crystal & symmetry & system & theory & remark & result \\
\hline
the aqueous cleavage of the Si-O bond of Si(OH)-O at a corner of the prism Si6O9, on the edge between its two triangles, whose other corners bear H (a cluster model of SiO2) by water (helped by H3PO4) & - & 3 further explicit waters, etchant at 1 mol/L, associative path & LC-ωPBE-D3(BJ)/SMD//B3LYP-D4 & this method missed its lab check & G$_{rel}$ of the product complex (25 °C, reference: infinitely separated reactants) 38.0 kJ/mol \\
hydroxyl-terminated α-Al$_2$O$_3$(0001), 15.3 bridging OH per nm² & - & reaction O-H* + O-SiH2(NHtBu)* → (O)2SiH2* + tBuNH2 (later ligand exchange; following O-H* + SiH2(NHtBu)2 → O-SiH2(NHtBu)* + tBuNH2; the grafted Si is bonded to one O of the surface), 1.37 nm² simulation cell & RPBE//r2SCAN+rVV10 & not checked against measurements; the by-product is still bonded & reaction energy to the adsorbed products, before desorption 0.63 eV \\
TiN(111) surface with a full O monolayer at bulk-continuation N sites, one in three O present as O-H & - & MoO2Cl2 adsorbed on a full inhibitor layer of trimethoxy(propyl)silane (bound by Si(nPr)(OMe)3 + H* → SiC5H13O2* + CH4O; 1.8 per nm²), at a gas pressure of 10 Pa, in a 1.62 nm² simulation cell & transition-state theory on r2SCAN+rVV10 & not checked against measurements; the adsorbed precursor is ionized, so this holds only at about one per cell; with estimated vibrations & common logarithm of the fraction of sites occupied by the intact molecule at equilibrium at 400 °C, disregarding reactions -6.5 \\
am-InGaZnO$_4$ & - & Ga atom (bonded to 4 O; 3.71 Å from the defect) at interstitial H (charge +1; as a hydroxyl; nearest metals In at 2.5 Å, In at 2.7 Å, In at 2.7 Å, Ga at 2.7 Å and Ga at 2.8 Å) & r2SCAN & such values missed their lab check; a learned potential made the glass & ⁷¹Ga quadrupolar coupling constant C_Q 17.0 MHz; quadrupolar asymmetry 0.55 \\
InP & - & Sc at the In position, neutral defects at 1e20 cm⁻³ & PBEsol (partly with r2SCAN force constants) + T-matrix and Boltzmann transport & the same calculation in r2SCAN missed its lab check & mean phonon-defect scattering rate τ⁻¹ at a frequency of 0.5 THz 0.12 ns⁻¹; mean phonon-defect scattering rate τ⁻¹ at a frequency of 1 THz 3.0 ns⁻¹; mean phonon-defect scattering rate τ⁻¹ at a frequency of 1.5 THz 27 ns⁻¹; mean phonon-defect scattering rate τ⁻¹ at a frequency of 2 THz 47 ns⁻¹; mean phonon-defect scattering rate τ⁻¹ at a frequency of 3 THz 55 ns⁻¹ \\
pristine Mo(110) & - & MoCl5 adsorbed on a full inhibitor layer of aniline (bound by aniline → C6H6N* + ½ H2; 2.6 per nm²), at a gas pressure of 10 Pa, in a 1.54 nm² simulation cell & transition-state theory on r2SCAN+rVV10 & not checked against measurements; each molecule is taken to wait as the bound ion; the adsorbed precursor is ionized, so this holds only at about one per cell; with estimated vibrations & common logarithm of the fraction of sites occupied by the intact molecule at equilibrium at 400 °C, disregarding reactions 0.0 \\
gaseous RuHCl3 & - & name: trichlorohydridoruthenium & ωB97X-D3(BJ) & a ground state's spin is unsure & R_Ru–H 1.516 Å; Ru(center)–Cl(ligand) distance 2.156 Å; ∠Cl–Ru–Cl 118 deg; angle between the Ru–Cl and Ru–H bonds 97 deg \\
gas-phase reaction Ti(NEt2)(OMe)3 → TiH(OMe)3 + EtN=CHMe & - & - & r2SCAN-D4//PBE0-D3(BJ) & not checked against measurements & enthalpy of reaction at 298 K 173.4 kJ/mol \\
CH$_3$NC* + O* -> CH$_2$NC* + OH* on Cu (111) & - & - & RPBE//rev-vdW-DF2 & not checked against measurements & ΔE$_{rxn}$ (species adsorbed separately) 0.27 eV \\
otherwise saturated H/Si(110) surface & - & reaction GeH3SiH3(g) → GeH2SiH3* + H* (dissociative adsorption) at two bonded surface atoms (bare Si and bare Si), computational cell spanning 1.25 nm^2 & HSE06-D3(BJ)//r2SCAN+rVV10 & not checked against measurements & pre-reaction adsorption energy (negative = energetically favorable) -0.69 eV; relative energy of the product (non-interacting reactants taken as zero) -2.71 eV \\
rutile TiO2 with 1 Sn for Ti in 8 formula units & - & (001) film at +2% biaxial strain, space group P-1, the ideal rutile cell's axes a ≤ b & LDA & the same calculation in PBEsol on the r2SCAN+rVV10 structure missed its lab check & electronic dielectric constant along a 6.53; b-axis optical permittivity 6.55; high-frequency dielectric constant along c 8.04 \\
CO$_2$ adsorbed on the Ir(111) surface precovered with 13.6 × 10^14 F atoms/cm² & - & periodic surface cell of 1.03 square nanometres & rev-vdW-DF2 & - & total net Bader charge summed over the adsorbate atoms 0.13 e; change in surface work function after adsorption -0.51 eV; maximum harmonic vibrational wavenumber of the adsorbate 2344 cm⁻¹ \\
α-quartz SiO2 & P3221 & Br on O's site, net spin 1 μB at charge 0 and 0 μB at charge -1 & DD-r2SCAN & - & mass-weighted displacement ΔQ between charge states 0 and -1 7.52 amu^½ Å; largest atomic displacement between the 0 and -1 charge states 0.55 Å \\
monoclinic HfO$_2$ & - & Ag in an interstitial position, total spin moment of 1 μB in the 0 charge state and 0 μB in the -1 charge state & HSE06 & one charge is never the lowest (negative U); the host also self-traps holes; such energies were too low in their lab check & vertical emission energy for radiative capture of a hole by the defect in charge state -1 3.17 eV; E$_{abs}$ for hole photoemission to the valence band from q = 0 (vertical) 5.66 eV \\
vacancy-compensated Ca-doped ZrO$_2$ (monoclinic, P21/c) with 3.12% Ca on cation sites and 1.56% vacancies on O sites & - & epitaxially strained to the (001) plane of the polar phase at 0% biaxial strain, in its own lowest-energy orientation, single Zr$_{31}$CaO$_{63}$ SQS & LDA & not checked against measurements & theoretical E$_g$ (counting any defect levels) 3.64 eV \\
*Ta(NH$_3$)Br$_2$ → *Ta(HBr)(NH$_2$)Br on ε-TaN(10$\bar{1}$1) (N-terminated) & - & - & RPBE//rev-vdW-DF2 & a lower path, on which other bonds change too, may exist; the barrier may be too low, as DFT didn't follow the whole path & activation energy from the adsorbed reactant 1.93 eV \\
rutile SnO$_2$ & P4$_2$/mnm & Ir at the Sn position & r2SCAN & - & shortest Ir–O bond length, q = 0 1.99 Å; displacement of Ir from the lattice site in charge state 0 0.01 Å \\
amorphous In-Ga-O with In:Ga = 3:1 & - & O atom (bonded to 2 In and 1 Ga; 3.40 Å from the defect) at an O vacancy (charge 0; the missing O was bonded to 2 In and 1 Ga; nearest metals Ga at 1.6 Å, In at 2.2 Å, In at 2.6 Å, Ga at 3.0 Å and In at 3.6 Å) & r2SCAN & such values missed their lab check; a learned potential made the glass & ¹⁷O quadrupole coupling constant (C_Q) 4.56 MHz; quadrupolar asymmetry 0.06 \\
In-Ga-Zn oxide (amorphous, 3:1:2 metal atomic ratio) & - & O atom (bonded to 3 In; 3.26 Å from the defect) at an O vacancy (charge 0; the missing O was bonded to 2 In, 1 Ga and 1 Zn; nearest metals In at 1.5 Å, In at 1.7 Å, Ga at 2.3 Å, Zn at 2.9 Å and Ga at 3.4 Å) & r2SCAN & not checked against measurements; a learned potential made the glass; includes a lasting rearrangement of the glass; with the core hole its sign may differ & O 1s binding energy shift without final-state effects, relative to the O average in the defect-free film -0.98 eV; O 1s binding energy shift in the initial-state approximation, relative to the same atom without the defect -0.11 eV \\
the reaction AlHCl2* → AlHCl* + Cl* on Al/Ir-terminated IrAl(110) & - & - & rev-vdW-DF2 & this method missed its lab check; a bond is so stretched that an adsorbate may be little more than its pieces & activation energy from the adsorbed reactant 0.34 eV \\
reaction Y(SH)$_2$(g) + e⁻ → Y(SH)(g) + SH⁺(g) + 2e⁻ & - & - & B2GP-PLYP-D3(BJ)//ωB97X-D3(BJ) & not checked against measurements & thermodynamic threshold (T = 0 K) 13.93 eV \\
luzonite-type Ga$_3$AlAs$_4$ & - & Zn at the Al position, chemically ordered alloy, growth conditions giving the lowest formation energy, Δμ(Zn) = -0.22 eV, Δμ(Al) = -1.03 eV with respect to elemental Zn and Al & r2SCAN with HSE06 band edges + a hydrogenic model with r2SCAN's band mass & not checked against measurements & ΔE$_f$(q = 0) with the Fermi energy at the VBM 0.63 eV \\
the gas-phase dissociative electron attachment e⁻ + AlBr3(NCMe) → AlBr2(NCMe)⁻ (as loosely held pieces) + Br & - & NCMe: acetonitrile & PBE0-D3(BJ)//ωB97X-D3(BJ) & not checked against measurements & thermodynamic threshold (T = 0 K) 2.43 eV \\
rutile TiO2 with 4 Sn for Ti in 8 formula units & - & one quasi-random cell, stress-free, space group Cm, the ideal rutile cell's axes a ≤ b & LDA & the same calculation in PBEsol on the r2SCAN+rVV10 structure missed its lab check & electronic dielectric constant along a 5.49; b-axis optical permittivity 5.49; high-frequency dielectric constant along c 6.40 \\
Al(CH3)Cl2 adsorbed on Al-terminated Al3Ta(110) & - & - & rev-vdW-DF2 & this method missed its lab check on binding energies & Gibbs adsorption energy within the harmonic approximation at 200 °C and 10 Pa -0.70 eV; Gibbs adsorption energy within the harmonic approximation at 300 °C and 10 Pa -0.44 eV; Gibbs adsorption energy within the harmonic approximation at 400 °C and 10 Pa -0.18 eV \\
amorphous In-Ga-Zn oxide (In:Ga:Zn = 2:3:1) & - & H atom (neighbours Ga at 1.84 Å (which has 4 O), In at 2.03 Å (4 O); nearest O at 2.48 and 2.62 Å) at an O vacancy holding one H (charge 0; as H on metal; the missing O was bonded to 1 In and 2 Ga; nearest metals In at 1.8 Å, Ga at 1.9 Å, Ga at 2.4 Å, Zn at 2.8 Å and In at 3.0 Å) & r2SCAN & a learned potential made the glass; this form is never the stable one in HSE06 & s-orbital spin population in the atom's PAW sphere 0.075 electrons \\
neutral C atom interacting with a neutral Ba atom in vacuum & - & lowest electronic state found, classical scattering, repulsive part of the potential, vs. center-of-mass energy & scalar-relativistic r2SCAN & not checked against measurements & transport cross-section σ$_{tr}$ at E = 100 eV 3.01 Å²; transport cross-section σ$_{tr}$ at E = 300 eV 1.72 Å²; transport cross-section σ$_{tr}$ at E = 1000 eV 0.807 Å²; transport cross-section σ$_{tr}$ at E = 3000 eV 0.352 Å² \\
sublimation 2 Al(tmeda)H3(s) → Al2C12H38N4(g) & - & chain compound of P21/c symmetry, 4 formula units per primitive unit cell & r2SCAN-D4//rev-vdW-DF2 & the same calculation in rev-vdW-DF2 missed its lab check on differences between like compounds & electronic sublimation energy (no vibrational corrections) 165.8 kJ/mol; molar enthalpy of sublimation at T = 298 K 159.7 kJ/mol \\
gas-phase dissociation IrCp(CO)(py) → Ir(CO)(py) + Cp & - & py: pyridine & ωB97M-V//ωB97X-D3(BJ) & not checked against measurements & 0 K bond dissociation energy 3.07 eV \\
splitting of adsorbed O$_2$ into 2 adsorbed oxygen atoms on the rhodium (111) surface carrying 6.0 CO species per square nanometer & - & periodic surface cell of 1.01 square nanometres & harmonic transition-state theory on rev-vdW-DF2 & this method missed its lab check on clean surfaces' barriers & 200 °C forward rate constant, log10(k/s⁻¹) 11.3; 300 °C forward rate constant, log10(k/s⁻¹) 11.6; 400 °C forward rate constant, log10(k/s⁻¹) 11.8; log10 of the site-normalized backward rate constant in s⁻¹ at unit coverages, 300 °C -8.3 \\
beta-Ga$_2$O$_3$ & C2/m & Hf–vacancy defect pair (Hf$_{Ga}$–Va$_{Ga}$), in the lowest-lying minimum on its diffusion path & PBEsol & depends on the cell's size; not checked against measurements & lowest principal value of the defect elastic dipole, q = -2, Fermi energy at the valence-band maximum (expansion positive) 1.2 eV; intermediate principal double-force moment of the defect (elastic dipole, positive = expansive), charge -2, Fermi level at the top of the valence band 8.0 eV; largest eigenvalue of the defect force-dipole tensor at charge -2, with the Fermi level at the valence band edge (positive when the defect expands the lattice) 16.5 eV \\
an O vacancy with 2 Al in place of 2 Hf beside it near the interface of amorphous HfO2 on amorphous InGa3Zn2O8 & - & 0.2 Å into the amorphous HfO2 from interface 1 & r2SCAN & one site in one model; includes a wider rearrangement of the stack; a lower structure may be missing; a nearby site is lower; a lower state of another sort isn't counted; not checked against measurements & passivation reaction energy (negative if exothermic) exchanging atoms with fcc Al and hcp Hf (Fermi level at mid-gap of amorphous InGa3Zn2O8) 6.78 eV \\